Simulation summary

Within G0W0 from r²SCAN (with r²SCAN's spin-orbit coupling added), HgCdS2 (I-42d) is found to have a theoretical G0W0+SOC direct–fundamental gap difference of 0.00 eV.